Simulation summary

When the Ga_Si substitutional defect near the amorphous SiO2–amorphous InGaZnO4 interface, model 2 (2.8 Å into the amorphous SiO2 from interface 1, at a site bonded to 4 O) is calculated with HSE06 (remark: one site in one model; shallow levels aren't counted; a charge that is stable in HSE06 wasn't tried in r2SCAN), the stable charge with the Fermi level at the VBM of amorphous InGaZnO4 is 1 e and the stable charge with the Fermi level at the CBM of amorphous InGaZnO4 is -1 e.